Simulation summary

Task: estimate the r2SCAN+rVV10 result for Al6 cluster on Ag(111) (most stable isomer lying flat on the surface).
Answer: shortest Al-Al distance within the cluster 2.68 Å, shortest distance to a surface Ag atom 2.61 Å, net Bader charge on the cluster 2.90 e, net Hirshfeld spin moment on the cluster 0.0 μB and adhesion energy against the free cluster frozen in this shape (positive if bound) 9.66 eV

Q: What does PBEsol give for Al2 cluster on Rh(111) (most stable isomer lying flat on the surface)?
A: The shortest Al-Al distance within the cluster is 2.81 Å, the shortest distance to a surface Rh atom is 2.40 Å, the net Bader charge on the cluster is 2.36 e, the net Hirshfeld spin moment on the cluster is 0.0 μB and the adhesion energy against the free cluster frozen in this shape (positive if bound) is 7.84 eV.

Task: estimate the r2SCAN+rVV10 result for Al6 cluster on Cu(111) (most stable structure that is 3D or stands on the surface).
Answer: shortest Al-Al distance within the cluster 2.60 Å, shortest distance to a surface Cu atom 2.37 Å, net Bader charge on the cluster 3.66 e, net Hirshfeld spin moment on the cluster 0.0 μB and adhesion energy against the free cluster frozen in this shape (positive if bound) 10.96 eV

Task: estimate the r2SCAN+rVV10 result for Al_6 on hydroxylated α-Al2O3(0001) (15.3 bridging OH nm⁻²) (most stable isomer lying flat on the surface) (remark: the flat form isn't level).
Answer: shortest Al-Al distance within the cluster 2.51 Å, shortest distance to a surface O atom 1.98 Å, net Hirshfeld spin moment on the cluster 0.0 μB and adhesion energy against the free cluster frozen in this shape (positive if bound) 2.67 eV

Task: estimate the r2SCAN+rVV10 result for an adsorbed Al5 cluster on the basal plane of monolayer 1T-PtSe2 (most stable structure that is 3D or stands on the surface).
Answer: shortest Al-Al distance within the cluster 2.62 Å, shortest distance to a surface Se atom 2.46 Å, net Bader charge on the cluster 4.13 e, net Hirshfeld spin moment on the cluster 0.0 μB and adhesion energy against the free cluster frozen in this shape (positive if bound) 4.88 eV

Task: estimate the PBEsol result for a supported Al_6 cluster on bare TiN(111), Ti-terminated (most stable isomer lying flat on the surface) (remark: the slab's magnetism may be an artefact).
Answer: shortest Al-Al distance within the cluster 2.68 Å, shortest distance to a surface Ti atom 2.67 Å, net Bader charge on the cluster -2.34 e, net Hirshfeld spin moment on the cluster 0.0 μB and adhesion energy against the free cluster frozen in this shape (positive if bound) 15.35 eV

Q: What does r2SCAN+rVV10 give for a 3-atom Al cluster on 4H-SiC(0001), with one H on each top Si atom (lowest flat-lying form) (remark: the flat form isn't level)?
A: The shortest Al-Al distance within the cluster is 2.50 Å, the shortest distance to a surface H atom is 3.23 Å, the net Bader charge on the cluster is 0.06 e, the net Hirshfeld spin moment on the cluster is 0.9 μB and the adhesion energy against the free cluster frozen in this shape (positive if bound) is 0.24 eV.

Q: What does r2SCAN+rVV10 give for adsorbed Al cluster of size n = 5 on an isolated MoS2 monolayer with a 1/16 fraction of S vacancies in its top S plane (most stable isomer lying flat on the surface) (remark: the flat form isn't level)?
A: The shortest Al-Al distance within the cluster is 2.64 Å, the shortest distance to a surface S atom is 2.43 Å, the net Bader charge on the cluster is 2.83 e, the net Hirshfeld spin moment on the cluster is 0.6 μB and the adhesion energy against the free cluster frozen in this shape (positive if bound) is 5.19 eV.

Q: What does PBEsol give for Al2 cluster on Ti(0001) (most stable isomer lying flat on the surface) (remark: the program warned about an electronic state; the slab's magnetism may be an artefact)?
A: The shortest Al-Al distance within the cluster is 2.81 Å, the shortest distance to a surface Ti atom is 2.51 Å, the net Hirshfeld spin moment on the cluster is 0.0 μB and the adhesion energy against the free cluster frozen in this shape (positive if bound) is 6.37 eV.

Q: What does r2SCAN+rVV10 give for a 2-atom Al cluster on bare β-Si3N4(0001) (lowest flat-lying form) (remark: the surface is metastable, as it has a lower form)?
A: The shortest Al-Al distance within the cluster is 2.59 Å, the shortest distance to a surface N atom is 1.86 Å, the net Bader charge on the cluster is 2.69 e, the net Hirshfeld spin moment on the cluster is 0.0 μB and the adhesion energy against the free cluster frozen in this shape (positive if bound) is 7.14 eV.

Task: estimate the r2SCAN+rVV10 result for a 2-atom Al cluster on Ru(0001), with a full layer of H in fcc hollows (lowest heaped or upright form).
Answer: shortest Al-Al distance within the cluster 2.72 Å, shortest distance to a surface H atom 1.94 Å, net Bader charge on the cluster 1.47 e, net Hirshfeld spin moment on the cluster 0.0 μB and adhesion energy against the free cluster frozen in this shape (positive if bound) 3.42 eV

Q: What does r2SCAN+rVV10 give for a 3-atom Al cluster on Si(111), with one CH3 on each top Si atom (lowest heaped or upright form)?
A: The shortest Al-Al distance within the cluster is 2.50 Å, the shortest distance to a surface H atom is 3.06 Å, the net Bader charge on the cluster is 0.04 e, the net Hirshfeld spin moment on the cluster is 0.9 μB and the adhesion energy against the free cluster frozen in this shape (positive if bound) is 0.28 eV.